Task: estimate the PBEsol+DMFT result for Cu2VTe3 (space group P21/m).
Answer: calculated VBM–CBM gap 0.00 eV

Q: What does DD-PBE0 give for C6H8N8O8 (space group No. 12) (under an applied pressure of 4.5 GPa)?
A: The calculated VBM–CBM gap is 2.12 eV.